| formula | space group | system | method | remark | surface energy [J/m²] |
|---|---|---|---|---|---|
| RuAuBe2(110) surface | Fm-3m | - | r2SCAN+rVV10 | - | 2.54 |
| HfTaSe4(100) surface | C2/m | - | r2SCAN+rVV10 | - | 0.18 |
| CsGaBr4(211) surface | Pnma | - | DFT (r2SCAN) | perhaps lowered by a distortion | 0.08 |
| orthorhombic WF6(230) surface | - | - | r2SCAN+rVV10 | - | 0.14 |
| FeIr3(111) surface | Pm-3m | - | DFT (r2SCAN) | - | 2.30 |
| Y3Se2S(103) surface | Immm | - | r2SCAN+rVV10 | - | 0.71 |
| sulvanite-type Cu3TaSe4 | P-43m | (100) surface | DFT (r2SCAN) | - | 0.45 |
| BaNdAlO4(110) surface | I4mm | - | DFT (r2SCAN) | may be polar | 2.54 |
| BaNdGaO4(100) surface | I4mm | - | DFT (r2SCAN) | - | 1.07 |
| ScTi(20-21) surface | P-6m2 | - | DFT (r2SCAN) | - | 1.46 |
| SbTe5 | P2/m | (102) surface | r2SCAN+rVV10 | - | 0.38 |
| AgMg2AlS4(010) surface | Pmn21 | - | r2SCAN+rVV10 | - | 0.68 |
| LuTa3O9(10-2) surface | P21/m | - | r2SCAN+rVV10 | - | 1.15 |
| Mn2Pd5Au5(10-1) surface | C2/m | - | DFT (r2SCAN) | - | 1.45 |
| Ti5Al2CN2(10-11) surface | R-3m | - | DFT (r2SCAN) | - | 2.13 |
| Ag2TeSe2(11-1) surface | C2/m | - | r2SCAN+rVV10 | - | 0.20 |
| TlBa2NbO6(010) surface | C2/m | - | DFT (r2SCAN) | - | 1.07 |
| defect chalcopyrite HgGa2Se4(101) surface | - | - | DFT (r2SCAN) | - | 0.39 |
| Hf4GaSi(100) surface | P4/mcc | - | DFT (r2SCAN) | - | 2.36 |
| Sm2TlTe(111) surface | Fm-3m | - | DFT (r2SCAN) | - | 0.44 |
| CuAu-ordered InAlAs2(001) surface | P-4m2 | - | DFT (r2SCAN) | - | 0.90 |
| Al4SnSb2Te(101) surface | I-42m | - | r2SCAN+rVV10 | - | 0.82 |
| DyTiFe5Co6(100) surface | Imm2 | - | DFT (r2SCAN) | - | 2.26 |
| Tm10In3Sb3(11-22) surface | P-62m | - | r2SCAN+rVV10 | - | 1.30 |